{"compound": "HfTaMn", "space_group": "Imma", "method": "r2SCAN", "EFG tensor eigenvalue V_zz for Hf [×10²¹ V/m²]": 8.35, "η of the EFG at Hf": 0.49, "magnitude of the Hf quadrupole coupling constant [MHz]": 681, "frequency of the uppermost Hf NQR line [MHz]": 142, "EFG tensor eigenvalue V_zz for Ta [×10²¹ V/m²]": 7.19, "η of the EFG at Ta": 0.92}
{"compound": "triclinic C14H18N4O2", "space_group": "P-1", "method": "r2SCAN+SOC", "spin splitting ΔE_VB [meV]": 0.00, "spin-splitting parameter α of the valence band [eV Å]": 0.00, "spin splitting Δ_CB [meV]": 0.00, "linear spin-splitting coefficient of the conduction band [eV Å]": 0.00}
{"compound": "orthorhombic Sn2Pd5La", "space_group": "Immm", "method": "r2SCAN", "D(E_F) [per eV per atom]": 0.49}
{"compound": "monoclinic PaLa2K3S6", "space_group": "C2/m", "method": "r2SCAN+rVV10", "magnitude of m_s(Pa) with SOC [μB]": 0.98}